First-principles data

When trimethylindium adsorbed on non-crystalline HfO2 with 6.7 surface OH groups per square nanometer (1.19 nm² cell) is calculated with transition-state theory on rev-vdW-DF2//r²SCAN+rVV10 (remark: not checked against measurements; one patch of a glass that a learned potential made), the Arrhenius activation energy of molecular desorption (250 °C) is 0.85 eV, the log10 of the rate constant of molecular desorption in s⁻¹ (150 °C) is 8.1, the log10 of the rate constant of molecular desorption in s⁻¹ (250 °C) is 10.1, the log10 of the rate constant of molecular desorption in s⁻¹ (350 °C) is 11.4 and the log10 of the rate constant of molecular desorption in s⁻¹ (450 °C) is 12.3.
When the gas-phase dissociative ionization e⁻ + GeMe3(NCO) → GeMe2(NCO)⁺ + CH3 + 2 e⁻ is calculated with r²SCAN-D4//ωB97X-D3(BJ) (remark: not checked against measurements), the thermochemical threshold energy at 0 K is 10.03 eV.
We ran r²SCAN+rVV10 on K_ad on free-standing ML 2H-MoSe2 (remark: a further charge may be stable) and found that its most stable charge with Fermi level in mid gap is 1 e.
We ran B3LYP-D4/C-PCM on the second transition state in the aqueous cleavage of the Sn-O bond of Sn(OH)3-OSi(OH)3 (a cluster model of a silicate of Sn) by HF with H3O⁺ (3 further explicit waters, etchant at 1 mol/L, its parts already together, a path on which the metal first binds the new group; at this point: 2 H transfers) and found that its Sn-O distance (bond to the leaving group) is 2.129 Å and its magnitude of the imaginary frequency is 622 cm-1.